First-principles data

With DFT (LDA), we obtain for a (100)-cut slab of PdPtS2 (~9 Å thick ({101} of the parent tetragonal lattice)) an electron affinity of 5.59 eV.
Calculations on the (110) surface of AlSb (F-43m) (6.5 Å film) with DFT-PBE yield an electron affinity of 4.84 eV. When it is measured, the electron affinity is 3.65 eV (single crystal, (110) face, photoelectric threshold minus gap).
Calculations on the (10-10) facet of 4H-SiC (H-terminated 10.7 Å slab) with DFT-HSE06 yield an electron affinity of 1.97 eV.
With DFT-PBE, we obtain for the (010) facet of GeSi2N4 (P21/m, monoclinic) (film 7.4 angstroms in thickness) an electron affinity of 4.83 eV.